Task: estimate the DFT-r2SCAN result for orthorhombic BaNiGa2 (space group Cmcm).
Answer: calculated E_g 0.0 eV

Q: What does an optimally tuned hybrid give for rhombohedral Ca3O2(OH)2 (space group R-3m)?
A: The calculated E_g is 7.2 eV.

Q: What does r2SCAN+U give for monoclinic MnV2O7 (space group C2)?
A: The calculated E_g is 2.0 eV.

Task: estimate the DFT-PBE result for hexagonal ZrTe (space group P-6m2).
Answer: calculated E_g 0.0 eV

Q: What does DFT-HSE06 give for rutile CrO2 (space group P4_2/mnm)?
A: The calculated E_g is 0.0 eV.

Task: estimate the r2SCAN+rVV10 result for Hf2Ge3Se (space group Cmcm).
Answer: calculated E_g 0.0 eV

Task: estimate the DFT-HSE06 result for BiAsO4 (space group I41/a).
Answer: calculated E_g 4.4 eV

Q: What does DFT-r2SCAN give for cubic Li2ZnSb (space group F-43m)?
A: The calculated E_g is 0.0 eV.

Task: estimate the DD-r2SCANH with spin-orbit coupling result for Sr3Ca5Hf4O16 (space group C2).
Answer: calculated E_g 6.9 eV

Task: estimate the r2SCAN+rVV10 result for tetragonal Th2Ni2In (space group P4/mbm).
Answer: calculated E_g 0.0 eV

Q: What does DFT-HSE06 give for monoclinic YCuSe2 (space group P2_1/c)?
A: The calculated E_g is 1.8 eV.

Task: estimate the DFT-PBE result for CaAuAs (space group P63/mmc).
Answer: calculated E_g 0.0 eV